At the AMSET without the carriers' screening of phonons (r²SCAN's bands fitted to HSE06's, with spin-orbit coupling) level, the magnesium cadmium selenide MgCdSe4 (#148) (temperature: 600, bands: hse06, carriers: holes, doping: 19) shows a Seebeck coefficient calculated with AMSET at 600 K and a hole concentration of 10¹⁹ cm⁻³ of 466 μV K⁻¹, an AMSET power factor S²σ at optimal hole doping at 600 K of 17.1 μW/(cm K²), a (S²σ)_max for hole doping along the highest-PF axis (AMSET, T = 600 K) of 17.2 μW/(cm K²), a thermoelectric power factor (PF) anisotropy ratio, best/worst axis, with hole doping optimized for the best axis (AMSET, T = 600 K) of 1.0 and a peak p-type ZT at 600 K with an assumed lattice thermal conductivity of 0.68.

At the AMSET without the carriers' screening of phonons (r²SCAN's bands fitted to HSE06's, with spin-orbit coupling) level, Zn2SbAs (#29) (temperature: 600, bands: hse06, carriers: holes, doping: 19) shows a Seebeck coefficient calculated with AMSET at 600 K and a hole concentration of 10¹⁹ cm⁻³ of 231 μV K⁻¹, an AMSET power factor S²σ at optimal hole doping at 600 K of 17.7 μW/(cm K²), a (S²σ)_max for hole doping along the highest-PF axis (AMSET, T = 600 K) of 27.1 μW/(cm K²), a thermoelectric power factor (PF) anisotropy ratio, best/worst axis, with hole doping optimized for the best axis (AMSET, T = 600 K) of 2.2 and a peak p-type ZT at 600 K with an assumed lattice thermal conductivity of 0.65.

At the AMSET without the carriers' screening of phonons (r²SCAN's bands fitted to HSE06's, with spin-orbit coupling) level, the cadmium zinc telluride CdZn2Te3 (#9) (temperature: 600, bands: hse06, carriers: holes, doping: 19) shows a Seebeck coefficient calculated with AMSET at 600 K and a hole concentration of 10¹⁹ cm⁻³ of 368 μV K⁻¹, an AMSET power factor S²σ at optimal hole doping at 600 K of 13.0 μW/(cm K²), a (S²σ)_max for hole doping along the highest-PF axis (AMSET, T = 600 K) of 13.4 μW/(cm K²), a thermoelectric power factor (PF) anisotropy ratio, best/worst axis, with hole doping optimized for the best axis (AMSET, T = 600 K) of 1.1 and a peak p-type ZT at 600 K with an assumed lattice thermal conductivity of 0.52.

At the AMSET without the carriers' screening of phonons (r²SCAN's bands fitted to HSE06's, with spin-orbit coupling) level, Cd2SbAs (#29) (temperature: 600, bands: hse06, carriers: holes, doping: 19) shows a Seebeck coefficient calculated with AMSET at 600 K and a hole concentration of 10¹⁹ cm⁻³ of 247 μV K⁻¹, an AMSET power factor S²σ at optimal hole doping at 600 K of 11.9 μW/(cm K²), a (S²σ)_max for hole doping along the highest-PF axis (AMSET, T = 600 K) of 17.9 μW/(cm K²), a thermoelectric power factor (PF) anisotropy ratio, best/worst axis, with hole doping optimized for the best axis (AMSET, T = 600 K) of 2.4 and a peak p-type ZT at 600 K with an assumed lattice thermal conductivity of 0.47.

According to AMSET without the carriers' screening of phonons (r²SCAN's bands fitted to HSE06's, with spin-orbit coupling), the sodium magnesium silicide Na2MgSi (#194) (temperature: 600, bands: hse06, carriers: holes, doping: 19) has a Seebeck coefficient calculated with AMSET at 600 K and a hole concentration of 10¹⁹ cm⁻³ of 343 μV K⁻¹, an AMSET power factor S²σ at optimal hole doping at 600 K of 46.0 μW/(cm K²), a (S²σ)_max for hole doping along the highest-PF axis (AMSET, T = 600 K) of 68.3 μW/(cm K²), a thermoelectric power factor (PF) anisotropy ratio, best/worst axis, with hole doping optimized for the best axis (AMSET, T = 600 K) of 46.0 and a peak p-type ZT at 600 K with an assumed lattice thermal conductivity of 1.45.

At the AMSET without the carriers' screening of phonons (r²SCAN's bands fitted to HSE06's, with spin-orbit coupling) level, LaAsSe (#62) (temperature: 600, bands: hse06, carriers: holes, doping: 19) shows a Seebeck coefficient calculated with AMSET at 600 K and a hole concentration of 10¹⁹ cm⁻³ of 572 μV K⁻¹, an AMSET power factor S²σ at optimal hole doping at 600 K of 7.7 μW/(cm K²), a (S²σ)_max for hole doping along the highest-PF axis (AMSET, T = 600 K) of 12.9 μW/(cm K²), a thermoelectric power factor (PF) anisotropy ratio, best/worst axis, with hole doping optimized for the best axis (AMSET, T = 600 K) of 2.9 and a peak p-type ZT at 600 K with an assumed lattice thermal conductivity of 0.38.

According to AMSET without the carriers' screening of phonons (r²SCAN's bands fitted to HSE06's, with spin-orbit coupling), IrSbAs (P21/c) (temperature: 600, bands: hse06, carriers: holes, doping: 19) has a Seebeck coefficient calculated with AMSET at 600 K and a hole concentration of 10¹⁹ cm⁻³ of 417 μV K⁻¹, an AMSET power factor S²σ at optimal hole doping at 600 K of 65.8 μW/(cm K²), a (S²σ)_max for hole doping along the highest-PF axis (AMSET, T = 600 K) of 101.4 μW/(cm K²), a thermoelectric power factor (PF) anisotropy ratio, best/worst axis, with hole doping optimized for the best axis (AMSET, T = 600 K) of 2.9 and a peak p-type ZT at 600 K with an assumed lattice thermal conductivity of 1.70.

According to AMSET without the carriers' screening of phonons (r²SCAN's bands fitted to HSE06's, with spin-orbit coupling), AgAlGeTe4 (I-4) (temperature: 600, bands: hse06, carriers: holes, doping: 19) has a Seebeck coefficient calculated with AMSET at 600 K and a hole concentration of 10¹⁹ cm⁻³ of 264 μV K⁻¹, an AMSET power factor S²σ at optimal hole doping at 600 K of 11.8 μW/(cm K²), a (S²σ)_max for hole doping along the highest-PF axis (AMSET, T = 600 K) of 11.9 μW/(cm K²), a thermoelectric power factor (PF) anisotropy ratio, best/worst axis, with hole doping optimized for the best axis (AMSET, T = 600 K) of 1.0 and a peak p-type ZT at 600 K with an assumed lattice thermal conductivity of 0.39.

According to AMSET without the carriers' screening of phonons (r²SCAN's bands fitted to HSE06's, without spin-orbit coupling), the barium zinc nitride Ba2ZnN2 (#139) (temperature: 600, bands: hse06, carriers: holes, doping: 19) has a Seebeck coefficient calculated with AMSET at 600 K and a hole concentration of 10¹⁹ cm⁻³ of 510 μV K⁻¹, an AMSET power factor S²σ at optimal hole doping at 600 K of 11.3 μW/(cm K²), a (S²σ)_max for hole doping along the highest-PF axis (AMSET, T = 600 K) of 15.8 μW/(cm K²), a thermoelectric power factor (PF) anisotropy ratio, best/worst axis, with hole doping optimized for the best axis (AMSET, T = 600 K) of 6.3 and a peak p-type ZT at 600 K with an assumed lattice thermal conductivity of 0.46.

At the AMSET without the carriers' screening of phonons (r²SCAN's bands fitted to HSE06's, with spin-orbit coupling) level, Hg2As3P (#5) shows a Seebeck coefficient calculated with AMSET at 600 K and a hole concentration of 10¹⁹ cm⁻³ of 360 μV K⁻¹ and a polar optical phonon scattering rate of holes in the pure crystal at 600 K of 83.9 per ps.

At the AMSET without the carriers' screening of phonons (r²SCAN's bands fitted to HSE06's, with spin-orbit coupling) level, BaNb2Te4 (Pbcm) (temperature: 600, bands: hse06, carriers: holes, doping: 19) shows a Seebeck coefficient calculated with AMSET at 600 K and a hole concentration of 10¹⁹ cm⁻³ of 366 μV K⁻¹, an AMSET power factor S²σ at optimal hole doping at 600 K of 13.4 μW/(cm K²), a (S²σ)_max for hole doping along the highest-PF axis (AMSET, T = 600 K) of 19.4 μW/(cm K²), a thermoelectric power factor (PF) anisotropy ratio, best/worst axis, with hole doping optimized for the best axis (AMSET, T = 600 K) of 6.6 and a peak p-type ZT at 600 K with an assumed lattice thermal conductivity of 0.64.

At the AMSET without the carriers' screening of phonons (r²SCAN's bands fitted to HSE06's, with spin-orbit coupling) level, the barium nickel oxide BaNiO2 (#63) (temperature: 600, bands: hse06, carriers: holes, doping: 19) shows a Seebeck coefficient calculated with AMSET at 600 K and a hole concentration of 10¹⁹ cm⁻³ of 531 μV K⁻¹, an AMSET power factor S²σ at optimal hole doping at 600 K of 2.9 μW/(cm K²), a (S²σ)_max for hole doping along the highest-PF axis (AMSET, T = 600 K) of 8.8 μW/(cm K²), a thermoelectric power factor (PF) anisotropy ratio, best/worst axis, with hole doping optimized for the best axis (AMSET, T = 600 K) of 722.3 and a peak p-type ZT at 600 K with an assumed lattice thermal conductivity of 0.16.

According to AMSET without the carriers' screening of phonons (r²SCAN's bands fitted to HSE06's, with spin-orbit coupling), Li2Ti2NiPdIn2 (#115) (temperature: 600, bands: hse06, carriers: holes, doping: 19) has a Seebeck coefficient calculated with AMSET at 600 K and a hole concentration of 10¹⁹ cm⁻³ of 545 μV K⁻¹, an AMSET power factor S²σ at optimal hole doping at 600 K of 80.6 μW/(cm K²), a (S²σ)_max for hole doping along the highest-PF axis (AMSET, T = 600 K) of 86.5 μW/(cm K²), a thermoelectric power factor (PF) anisotropy ratio, best/worst axis, with hole doping optimized for the best axis (AMSET, T = 600 K) of 1.3 and a peak p-type ZT at 600 K with an assumed lattice thermal conductivity of 2.13.

According to AMSET without the carriers' screening of phonons (r²SCAN's bands fitted to HSE06's, with spin-orbit coupling), Sn5SeS4 (#36) (temperature: 600, bands: hse06, carriers: holes, doping: 19) has a Seebeck coefficient calculated with AMSET at 600 K and a hole concentration of 10¹⁹ cm⁻³ of 342 μV K⁻¹, an AMSET power factor S²σ at optimal hole doping at 600 K of 7.4 μW/(cm K²), a (S²σ)_max for hole doping along the highest-PF axis (AMSET, T = 600 K) of 11.9 μW/(cm K²), a thermoelectric power factor (PF) anisotropy ratio, best/worst axis, with hole doping optimized for the best axis (AMSET, T = 600 K) of 3.3 and a peak p-type ZT at 600 K with an assumed lattice thermal conductivity of 0.37.

At the AMSET without the carriers' screening of phonons (r²SCAN's bands fitted to HSE06's, with spin-orbit coupling) level, Cu2AuVSe4 (P31) (temperature: 600, bands: hse06, carriers: holes, doping: 19) shows a Seebeck coefficient calculated with AMSET at 600 K and a hole concentration of 10¹⁹ cm⁻³ of 485 μV K⁻¹, an AMSET power factor S²σ at optimal hole doping at 600 K of 50.3 μW/(cm K²), a (S²σ)_max for hole doping along the highest-PF axis (AMSET, T = 600 K) of 52.8 μW/(cm K²), a thermoelectric power factor (PF) anisotropy ratio, best/worst axis, with hole doping optimized for the best axis (AMSET, T = 600 K) of 1.2 and a peak p-type ZT at 600 K with an assumed lattice thermal conductivity of 1.65.

At the AMSET without the carriers' screening of phonons (r²SCAN's bands fitted to HSE06's, with spin-orbit coupling) level, Rb2TlGaSn4 (Cc) (temperature: 600, bands: hse06, carriers: holes, doping: 19) shows a Seebeck coefficient calculated with AMSET at 600 K and a hole concentration of 10¹⁹ cm⁻³ of 330 μV K⁻¹, an AMSET power factor S²σ at optimal hole doping at 600 K of 39.1 μW/(cm K²), a (S²σ)_max for hole doping along the highest-PF axis (AMSET, T = 600 K) of 48.2 μW/(cm K²), a thermoelectric power factor (PF) anisotropy ratio, best/worst axis, with hole doping optimized for the best axis (AMSET, T = 600 K) of 1.8 and a peak p-type ZT at 600 K with an assumed lattice thermal conductivity of 1.10.

At the AMSET without the carriers' screening of phonons (r²SCAN's bands fitted to HSE06's, with spin-orbit coupling) level, MgNb2Co3Sb3 (Imm2) (temperature: 600, bands: hse06, carriers: holes, doping: 19) shows a Seebeck coefficient calculated with AMSET at 600 K and a hole concentration of 10¹⁹ cm⁻³ of 484 μV K⁻¹, an AMSET power factor S²σ at optimal hole doping at 600 K of 16.6 μW/(cm K²), a (S²σ)_max for hole doping along the highest-PF axis (AMSET, T = 600 K) of 42.5 μW/(cm K²), a thermoelectric power factor (PF) anisotropy ratio, best/worst axis, with hole doping optimized for the best axis (AMSET, T = 600 K) of 18.8 and a peak p-type ZT at 600 K with an assumed lattice thermal conductivity of 0.66.

At the AMSET without the carriers' screening of phonons (r²SCAN's bands fitted to HSE06's, with spin-orbit coupling) level, the cadmium antimonide CdSb2 (#33) shows a Seebeck coefficient calculated with AMSET at 600 K and a hole concentration of 10¹⁹ cm⁻³ of 385 μV K⁻¹ and a polar optical phonon scattering rate of holes in the pure crystal at 600 K of 40.4 per ps.

According to AMSET without the carriers' screening of phonons (r²SCAN's bands fitted to HSE06's, with spin-orbit coupling), lead(II) iodide (#194) (temperature: 600, bands: hse06, carriers: holes, doping: 19) has a Seebeck coefficient calculated with AMSET at 600 K and a hole concentration of 10¹⁹ cm⁻³ of 424 μV K⁻¹, an AMSET power factor S²σ at optimal hole doping at 600 K of 5.9 μW/(cm K²), a (S²σ)_max for hole doping along the highest-PF axis (AMSET, T = 600 K) of 6.5 μW/(cm K²), a thermoelectric power factor (PF) anisotropy ratio, best/worst axis, with hole doping optimized for the best axis (AMSET, T = 600 K) of 1.3 and a peak p-type ZT at 600 K with an assumed lattice thermal conductivity of 0.27.

According to AMSET without the carriers' screening of phonons (r²SCAN's bands fitted to HSE06's, with spin-orbit coupling), bismuth copper oxyselenide (#129) (temperature: 600, bands: hse06, carriers: holes, doping: 19) has a Seebeck coefficient calculated with AMSET at 600 K and a hole concentration of 10¹⁹ cm⁻³ of 502 μV K⁻¹, an AMSET power factor S²σ at optimal hole doping at 600 K of 16.4 μW/(cm K²), a (S²σ)_max for hole doping along the highest-PF axis (AMSET, T = 600 K) of 23.7 μW/(cm K²), a thermoelectric power factor (PF) anisotropy ratio, best/worst axis, with hole doping optimized for the best axis (AMSET, T = 600 K) of 9.6 and a peak p-type ZT at 600 K with an assumed lattice thermal conductivity of 0.64.

At the AMSET without the carriers' screening of phonons (r²SCAN's bands fitted to HSE06's, with spin-orbit coupling) level, the yttrium indium sulfide YInS2 (#166) (temperature: 600, bands: hse06, carriers: holes, doping: 19) shows a Seebeck coefficient calculated with AMSET at 600 K and a hole concentration of 10¹⁹ cm⁻³ of 256 μV K⁻¹, an AMSET power factor S²σ at optimal hole doping at 600 K of 2.7 μW/(cm K²), a (S²σ)_max for hole doping along the highest-PF axis (AMSET, T = 600 K) of 4.7 μW/(cm K²), a thermoelectric power factor (PF) anisotropy ratio, best/worst axis, with hole doping optimized for the best axis (AMSET, T = 600 K) of 2.9 and a peak p-type ZT at 600 K with an assumed lattice thermal conductivity of 0.14.

According to AMSET without the carriers' screening of phonons (r²SCAN's bands fitted to HSE06's, with spin-orbit coupling), gold monosulfide (#12) (temperature: 600, bands: hse06, carriers: holes, doping: 19) has a Seebeck coefficient calculated with AMSET at 600 K and a hole concentration of 10¹⁹ cm⁻³ of 413 μV K⁻¹, an AMSET power factor S²σ at optimal hole doping at 600 K of 32.6 μW/(cm K²), a (S²σ)_max for hole doping along the highest-PF axis (AMSET, T = 600 K) of 41.3 μW/(cm K²), a thermoelectric power factor (PF) anisotropy ratio, best/worst axis, with hole doping optimized for the best axis (AMSET, T = 600 K) of 1.8 and a peak p-type ZT at 600 K with an assumed lattice thermal conductivity of 1.12.

According to AMSET without the carriers' screening of phonons (r²SCAN's bands fitted to HSE06's, with spin-orbit coupling), PbCu2O2 (C2/c) (temperature: 600, bands: hse06, carriers: holes, doping: 19) has a Seebeck coefficient calculated with AMSET at 600 K and a hole concentration of 10¹⁹ cm⁻³ of 586 μV K⁻¹, an AMSET power factor S²σ at optimal hole doping at 600 K of 5.9 μW/(cm K²), a (S²σ)_max for hole doping along the highest-PF axis (AMSET, T = 600 K) of 9.2 μW/(cm K²), a thermoelectric power factor (PF) anisotropy ratio, best/worst axis, with hole doping optimized for the best axis (AMSET, T = 600 K) of 2.5 and a peak p-type ZT at 600 K with an assumed lattice thermal conductivity of 0.32.

According to AMSET without the carriers' screening of phonons (r²SCAN's bands fitted to HSE06's, with spin-orbit coupling), the yttrium silver telluride YAgTe2 (#113) (temperature: 600, bands: hse06, carriers: holes, doping: 19) has a Seebeck coefficient calculated with AMSET at 600 K and a hole concentration of 10¹⁹ cm⁻³ of 343 μV K⁻¹, an AMSET power factor S²σ at optimal hole doping at 600 K of 13.0 μW/(cm K²), a (S²σ)_max for hole doping along the highest-PF axis (AMSET, T = 600 K) of 13.2 μW/(cm K²), a thermoelectric power factor (PF) anisotropy ratio, best/worst axis, with hole doping optimized for the best axis (AMSET, T = 600 K) of 1.0 and a peak p-type ZT at 600 K with an assumed lattice thermal conductivity of 0.47.